| crystal | space group | case | functional | result | expt. |
|---|---|---|---|---|---|
| Na2In2OSe3 | C2 | - | BLYP | theoretical Eg^dir 1.270 eV | - |
| InGa3PSb3 | P3m1 | - | HSE12+SOC | theoretical Eg^dir 0.266 eV | - |
| Sc2InN3 | C2/c | - | GW (G0W0 from HSE06) | theoretical Eg^dir 2.723 eV | - |
| HgMg3SeTe3 | P3m1 | - | r²SCAN | theoretical Eg^dir 1.053 eV | - |
| PbCdSSe | P63mc | external pressure of 1 GPa | LDA | theoretical Eg^dir 1.221 eV | - |
| SnGe3O6 | R3 | at 1.5 GPa | SCAN0 | theoretical Eg^dir 5.307 eV | - |
| ZrSi3C4 | P-4m2 | - | HSE06 | theoretical Eg^dir 1.742 eV | - |
| CsAgSeF6 | P312 | - | r²SCAN0 | theoretical Eg^dir 6.580 eV | - |
| NiAs-type MgSe | P63/mmc | +3% biaxial strain in the (0001) plane, other dimensions held | PBEsol | theoretical Eg^dir 1.902 eV | unstrained MgSe (zincblende, F-43m): band gap 4.0 eV |
| GeHf3O8 | P2/m | - | r²SCAN+rVV10 | theoretical Eg^dir 3.155 eV | - |
| BaSrAgBi | F-43m | - | BLYP | theoretical Eg^dir 0.579 eV | - |
| SrSO4 | I41/amd | on the lattice of CaSO4 | PBEsol+D3 | theoretical Eg^dir 6.460 eV | - |
| strontium dialuminate | C2/c | uniaxial strain ε = -1% along [010] | optB86b-vdW | theoretical Eg^dir 3.919 eV | SrAl4O7 (C2/c): optical gap 5.11 eV (powder, doped with 15% Dy3+, combustion synthesis, UV absorption) |
| PbHg2MgTe4 | I-4 | - | DD-RSH-CAM+SOC | theoretical Eg^dir 1.834 eV | - |
| YSi2NbO8 | I-4 | - | DSH+SOC | theoretical Eg^dir 5.368 eV | - |
| CsRbHgTe | F-43m | - | B3LYP | theoretical Eg^dir 2.996 eV; median optical transition energy E_med 4.112 eV | - |